Computed values

Formula; Space group; Theory; Remark; Mixing enthalpy with respect to C2/c Zr2Fe2Cu and C2/c Hf2Fe2Cu [meV atom⁻¹]
CuFe2HfZr; Cc; DFT (LDA); doubtful: it includes the strain energy of another functional's geometry; 1.977